formula & system & theory & remark & result \\
\hline
single-silanol-terminated (101) surface of α-cristobalite SiO$_2$ with a hydroxyl density of 4.9 nm⁻² & etch step (*NH)(*O)2SiF + HCl(g) → (*NH)(*O)SiClF + *OH (HCl breaking the Si-O back bond; NH in place of one of the site's O neighbours), lateral cell size: 1.63 nm² & rev-vdW-DF2//r2SCAN+rVV10 & r2SCAN+rVV10 missed its lab check on barriers & activation energy from the adsorbed state 1.43 eV; transition-state energy relative to the separated reactants 1.10 eV; reverse barrier 0.29 eV \\
clean rutile TiO$_2$(110) surface & etch step *OH + *OH → *O + H2O(g) (H2O forming from OH and a neighbouring OH; once the site has reacted with 2 HCl), in-plane supercell area: 1.15 nm2 & rev-vdW-DF2//r2SCAN+rVV10 & not checked against measurements; sensitive to the slab's thickness; the initial surface may have a lower form & E$_{act}$ 1.28 eV; reverse barrier height referenced to the adsorbed products 0.87 eV \\
Ge(100)-(2×1) slab, one SH plus one H per dimer, every SH on the same row side & etch step (*Ge)2(*GeH)Ge(SH) + HF(g) + HF(g) → (*Ge)(*GeH)GeF(SH) + *GeH + HF(g) (HF breaking the Ge-Ge back bond, with a second HF as the proton's relay), site atom Ge initially bonded to S (2.26 Å) and three Ge (2.45, 2.46, 2.50 Å), 1.28 nm² supercell & rev-vdW-DF2//r2SCAN+rVV10 & r2SCAN+rVV10 missed its lab check on barriers & activation energy from the adsorbed state 1.40 eV; transition-state energy relative to the separated reactants 0.50 eV; reverse barrier height referenced to the adsorbed products 0.46 eV \\
bare GaAs(001)-c(4×4) (β structure) & reaction H2Se(g) → SeH* + H* (dissociative adsorption) at the two atoms of one dimer (bare As and bare As), dimer located midway along its block, lateral cell area 1.28 nm² & r2SCAN+rVV10 & this method missed its lab check on barriers & activation energy from the adsorbed state 1.06 eV; transition-state energy relative to the separated reactants 0.82 eV; reverse barrier 0.23 eV; energetic span δE, max(E$_j$ − E$_i$) with state j after state i 1.06 eV \\
Si(110) surface with its remaining dangling bonds terminated by H & reaction SiH2Cl2(g) → SiH2Cl* + Cl* (dissociative adsorption) at two top atoms that face each other across a trough (bare Si and bare Si), 1.25 nm² simulation cell & RPBE//r2SCAN+rVV10 & r2SCAN+rVV10 missed its lab check on barriers; a lower path may exist & activation energy from the adsorbed state 0.44 eV; transition-state energy relative to the separated reactants 0.60 eV; reverse barrier 2.13 eV; energetic span δE, max(E$_j$ − E$_i$) with state j after state i 0.60 eV \\
otherwise H-passivated Si(001)-2×1 surface with rebonded SB steps & reaction CH3* + H* → CH4(g) (recombinative desorption) at two neighbouring rebonded atoms at a step's foot (Si-CH3 and Ge-H), 4.73 nm² simulation cell & HSE06-D3(BJ)//r2SCAN+rVV10 with a CCSD(T) cluster correction & r2SCAN+rVV10 missed its lab check on barriers; a state with two lone dangling bonds may have a lower, spin-polarized form & E$_{act}$ 3.03 eV \\
NH$_2$/NH-terminated β-Si$_3$N$_4$(0001) (6.0 NH$_2$/nm², 6.0 NH/nm²) & etch step (*N)ZrF3 + HF(g) → *NH + ZrF4(g) (HF breaking the last Zr-N back bond; once the site has reacted with 2 HF; Zr in place of the reacting Si atom; the site also has a dative bond to *NH2), lateral cell size: 1.50 nm² & rev-vdW-DF2//r2SCAN+rVV10 & r2SCAN+rVV10 missed its lab check on barriers & activation energy from the adsorbed state 1.11 eV \\
clean InAs(110) & etch step CH3Cl(g) → CH3 (on 1 As) + Cl (on 1 In) (CH3Cl breaking its C-Cl bond), lateral cell size: 1.57 nm² & rev-vdW-DF2//r2SCAN+rVV10 & not checked against measurements & activation energy from the adsorbed state 0.53 eV; transition-state energy relative to the separated reactants 0.06 eV; reverse barrier 1.37 eV \\
otherwise adsorbate-free GaAs(110) surface & reaction H* + H* → H2(g) (recombinative desorption) at two bonded surface atoms (Ga-H and N-H), 1.35 nm² simulation cell & ωB97M-V//r2SCAN+rVV10 & r2SCAN+rVV10 missed its lab check on barriers & E$_{act}$ 2.21 eV; E$_b$,rev referenced to the adsorbed products 1.03 eV \\
m-HfO$_2$($\bar{1}$11) (clean) & reaction Ti(OiPr)4 → Ti(OiPr)3* + OiPr* (dissociative adsorption), 1.31 nm² simulation cell & r2SCAN+rVV10 & this method missed its lab check on barriers; no saddle was found; the barrier from the intact adsorbed state is unknown & activation barrier relative to the start of the reaction pathway 0.00 eV \\
bare hexagonal La2O3(0001) & etch step *OH + *OH → *O + H2O(g) (H2O forming from OH and a neighbouring OH; once the site has reacted with 2 HCl), 1.20 nm² cell & RPBE//r2SCAN+rVV10 & not checked against measurements; other bonds change too; the initial surface may have a lower form & forward barrier height ΔE‡ 0.95 eV; reverse activation barrier with respect to the adsorbed final state 0.48 eV; overall barrier height (greatest energy of any state above any preceding one, desorption steps included) 0.95 eV \\
otherwise hydrogen-terminated Ge(001) 2x1 surface & reaction SiH3CH3(g) → SiH3* + CH3* (dissociative adsorption; SiH3 goes to the Sn atom and CH3 to the Ge atom) at neighbouring atoms of two dimers in one row (bare Ge and bare Sn), 2.56 nm² simulation cell & HSE06-D3(BJ)//r2SCAN+rVV10 with a ωB97M-V cluster correction & r2SCAN+rVV10 missed its lab check on barriers & activation energy from the adsorbed state 1.39 eV; transition-state energy relative to the separated reactants 0.79 eV; reverse barrier 2.42 eV; energetic span δE, max(E$_j$ − E$_i$) with state j after state i 1.39 eV \\